Formula & Functional & Remark & Result & experiment \\
\hline
GaN/In$_{0.0625}$Al$_{0.0625}$Ga$_{0.875}$N grown on GaN(0001) & HSE06 with spin–orbit coupling & this method failed a lab check: barrier for holes & valence band offset E$_{v}$(GaN) − E$_{v}$(In$_{0.0625}$Al$_{0.0625}$Ga$_{0.875}$N) -0.053 eV & - \\
PbHf0.75Ti0.25O3/PbZr0.5Sn0.5O3 on PbZr0.5Sn0.5O3(001) & a dielectric-dependent hybrid with spin–orbit coupling & - & valence band offset E$_{v}$(PbHf$_{0.75}$Ti$_{0.25}$O$_{3}$) − E$_{v}$(PbZr$_{0.5}$Sn$_{0.5}$O$_{3}$) 0.098 eV; calculated energy gap of PbHf$_{0.75}$Ti$_{0.25}$O$_{3}$ 3.342 eV; calculated energy gap of PbZr$_{0.5}$Sn$_{0.5}$O$_{3}$ 3.577 eV & - \\
Mg$_{0.0625}$Cd$_{0.9375}$S/Al$_{0.4375}$In$_{0.5625}$As grown on Cd$_{0.125}$Mg$_{0.875}$Se(110) & HSE06 with spin–orbit coupling & - & valence band offset E$_{v}$(Mg0.0625Cd0.9375S) − E$_{v}$(Al0.4375In0.5625As) -1.287 eV; calculated energy gap of Mg0.0625Cd0.9375S 2.082 eV; calculated energy gap of Al0.4375In0.5625As 1.149 eV & - \\
GaSb/ZnTe grown on InP$_{0.5625}$Sb$_{0.4375}$(110) & HSE06 with spin–orbit coupling & - & valence band offset E$_{v}$(GaSb) − E$_{v}$(ZnTe) 0.774 eV; calculated energy gap of GaSb 0.438 eV; calculated energy gap of ZnTe 1.841 eV & the interface of GaSb with ZnTe: valence band offset 0.34 eV (in size, crystalline ZnTe on GaSb(110), photoemission) \\
β-Ga$_{1.75}$Al$_{0.25}$O$_{3}$/β-Ga$_{1.25}$Al$_{0.75}$O$_{3}$ grown on β-Ga$_{2}$O$_{3}$(010) & a dielectric-dependent hybrid with spin–orbit coupling & this method failed a lab check: barrier for holes & valence band offset E$_{v}$(β-Ga1.75Al0.25O3) − E$_{v}$(β-Ga1.25Al0.75O3) 0.018 eV & - \\
GaN/Ga$_{0.25}$Al$_{0.75}$N grown on GaN(0001) & HSE06 with spin–orbit coupling & this method failed a lab check: barrier for holes & valence band offset E$_{v}$(GaN) − E$_{v}$(Ga0.25Al0.75N) 0.426 eV & - \\
KNbO$_{3}$/SrZrO$_{3}$ grown on KNbO$_{3}$(001) & a dielectric-dependent hybrid with spin–orbit coupling & - & valence band offset E$_{v}$(KNbO$_{3}$) − E$_{v}$(SrZrO$_{3}$) 0.453 eV; calculated energy gap of KNbO$_{3}$ 2.889 eV; calculated energy gap of SrZrO$_{3}$ 5.905 eV & - \\
Hg$_{0.125}$Zn$_{0.875}$S$_{0.1875}$Se$_{0.8125}$/GaAs grown on GaAs(110) & HSE06 with spin–orbit coupling & - & valence band offset E$_{v}$(Hg$_{0.125}$Zn$_{0.875}$S$_{0.1875}$Se$_{0.8125}$) − E$_{v}$(GaAs) -0.875 eV; calculated energy gap of Hg$_{0.125}$Zn$_{0.875}$S$_{0.1875}$Se$_{0.8125}$ 1.989 eV; calculated energy gap of GaAs 1.304 eV & - \\
Ge/Al0.8125Ga0.1875P0.875Sb0.125 on Ge(110) & HSE06 with spin–orbit coupling & - & valence band offset E$_{v}$(Ge) − E$_{v}$(Al$_{0.8125}$Ga$_{0.1875}$P$_{0.875}$Sb$_{0.125}$) 1.121 eV; calculated energy gap of Ge 0.716 eV; calculated energy gap of Al$_{0.8125}$Ga$_{0.1875}$P$_{0.875}$Sb$_{0.125}$ 1.701 eV & - \\
β-In0.5Ga1.5O3/β-Al0.75In0.5Ga0.75O3 on β-Al0.75In0.5Ga0.75O3(−201) & a dielectric-dependent hybrid with spin–orbit coupling & this method failed a lab check: barrier for holes & valence band offset E$_{v}$(β-In$_{0.5}$Ga$_{1.5}$O$_{3}$) − E$_{v}$(β-Al$_{0.75}$In$_{0.5}$Ga$_{0.75}$O$_{3}$) 0.051 eV & - \\
Ga0.1875Al0.8125P/ZnSe0.1875S0.8125 grown on ZnSe0.1875S0.8125(110) & HSE06 with spin–orbit coupling & - & valence band offset E$_{v}$(Ga0.1875Al0.8125P) − E$_{v}$(ZnSe0.1875S0.8125) 0.603 eV; calculated energy gap of Ga0.1875Al0.8125P 2.166 eV; calculated energy gap of ZnSe0.1875S0.8125 3.086 eV & - \\
β-In$_{0.5}$Al$_{1.5}$O$_{3}$/β-In$_{0.25}$Al$_{0.75}$GaO$_{3}$ grown on β-Ga$_{2}$O$_{3}$(010) & a dielectric-dependent hybrid with spin–orbit coupling & this method failed a lab check: barrier for holes & valence band offset E$_{v}$(β-In0.5Al1.5O3) − E$_{v}$(β-In0.25Al0.75GaO3) -0.262 eV & - \\